Simulation summary

crystal; space group; system; theory; remark; result
BaSn2Te3; P-1; -; DFT (LDA); doubtful; electron effective mass 0.16 m_e
Ni3Rh2; No. 166; (0001) slab, slab thickness = 10.3 Å; LDA (VWN); -; "density of states within about 0.2 eV of the Fermi level 1.923 states/eV per atom; spin polarisation near the Fermi level -32.90 %; largest spin moment on one atom 0.803 μB"
Fe2YGe2; No. 139; (100) slab, slab thickness = 5.9 Å; optB88-vdW; doubtful: it includes the strain energy of another functional's geometry; surface energy 1.93 J/m2
MnAgBr3; No. 12; -; DFT-PBEsol; -; formation energy -0.65 eV/atom